Computed values

CHCHCCHCHC adsorbate on W(110); rev-vdW-DF2 (remark: this method missed its lab check); formation energy (against CH4(g) and H2(g)) 3.71 eV
gaseous ZrMeCl, name: chloro(methyl)zirconium; r²SCAN-D4//ωB97X-D3(BJ) (remark: not checked against measurements; a ground state's spin is unsure); adiabatic ionization energy 6.65 eV; vertical electron affinity 0.81 eV; adiabatic electron affinity 0.91 eV
hydrogenated amorphous SiCN with 39 atomic percent hydrogen (simulated as Si<sub>36</sub>N<sub>22</sub>C<sub>28</sub>H<sub>54</sub>), one H2O molecule, at one cell's bottleneck, centred 2 Å from the nearest atom of the undisturbed glass, closest contact H to H 1.92 Å, at the transition state; r²SCAN+rVV10 (remark: the glass is a bond-switching model; for the intact gas, which may also react with the glass); harmonic wavenumber of the guest with the glass held still (7th highest mode) 170 cm-1; harmonic wavenumber of the guest with the glass held still (8th highest mode) 130 cm-1
saddle point for the gas-phase RhCl3 + H → RhCl2 + HCl abstraction reaction, quartet path; ωB97X-D3(BJ); Rh-Cl distance (breaking bond) 2.29 Å; Rh-Cl Mayer bond order (breaking bond) 0.88; H-Cl distance (forming bond) 1.98 Å; H-Cl Mayer bond order (forming bond) 0.19